Simulation summary

rutile titania (#136), Ru_{Ti} defect, charge +1, spin 3/2, about D2h symmetry, nucleus: Ti with 6 O at 1.90 to 2.00 Å, 3.01 Å from the atom with the most spin, mean of 2 alike
functional: DD-PBE0 on HSE06 geometries
remark: hardly checked against measurements for such a metal
⁴⁷Ti isotropic hyperfine coupling constant: -3.69 MHz
A_dip(⁴⁷Ti) (A∥ = A_iso + 2A_dip): -0.47 MHz